Computed values

compound & space group & system & theory & result & measured \\
\hline
PtMn5 & P-62m & - & OFR2 & density of states within about 0.2 eV of the Fermi level 1.234 states/eV per atom & - \\
FePtPdCu & I-4m2 & - & MS2 & density of states within about 0.2 eV of the Fermi level 0.414 states/eV per atom; mean Fermi velocity 5.550 10⁵ m/s; spin polarisation near the Fermi level -35.76 %; largest spin moment on one atom 3.227 μB & - \\
InGeP & R3m & - & r2SCAN meta-GGA & density of states within about 0.2 eV of the Fermi level 0.290 states/eV per atom; mean Fermi velocity 7.973 10⁵ m/s & - \\
Fe5Sn4Si & P4/mmm & - & DFT (PBEsol) & density of states within about 0.2 eV of the Fermi level 0.586 states/eV per atom; spin polarisation near the Fermi level 16.70 %; largest spin moment on one atom 0.209 μB & - \\
ReTi2S3Se3 & Cm & in the unit cell of Hf2ReS3Se3 & HSE06 hybrid DFT & density of states within about 0.2 eV of the Fermi level 0.110 states/eV per atom & - \\
Cu3MnTi4 & P4/mmm & - & MS0 & density of states within about 0.2 eV of the Fermi level 0.673 states/eV per atom; spin polarisation near the Fermi level -1.11 %; largest spin moment on one atom 0.800 μB & - \\
AgTi & P4/mmm & - & HSE06 hybrid DFT & density of states within about 0.2 eV of the Fermi level 1.022 states/eV per atom; mean Fermi velocity 4.584 10⁵ m/s; elastic constant C11 53.05 GPa; elastic constant C12 195.9 GPa; elastic constant C13 97.36 GPa; elastic constant C33 169.9 GPa & - \\
Mg2Ir2Ga3 & C2/m & -1.2% biaxial strain in the (001) plane & DFT (PBEsol) & density of states within about 0.2 eV of the Fermi level 0.361 states/eV per atom; mean in-plane stress, positive in tension -1.727 GPa & - \\
SnPt2S2Se4 & P3m1 & -0.75% uniaxial strain along [0001] & r2SCAN+D3(BJ) & density of states within about 0.2 eV of the Fermi level 0.087 states/eV per atom; energy relative to the unstrained cell 0.149 meV/atom; uniaxial stress, positive in tension -0.162 GPa & - \\
Ti5Mg3 & Cmmm & - & DFT-LDA & density of states within about 0.2 eV of the Fermi level 1.549 states/eV per atom & - \\
molybdenum(IV) sulfide & R-3m & - & HSE06+D3(BJ) & density of states within about 0.2 eV of the Fermi level 0.240 states/eV per atom; mean Fermi velocity 5.053 10⁵ m/s; shear modulus (Hill average) 62.82 GPa; Young's modulus (Hill average) 143.2 GPa; elastic constant C11 225.7 GPa; elastic constant C12 -1.05 GPa & MoS2 (phase not stated): Young's modulus 270 GPa (single and few-layer) \\
VTiGe & I4/mmm & - & r2SCAN meta-GGA & density of states within about 0.2 eV of the Fermi level 0.519 states/eV per atom & - \\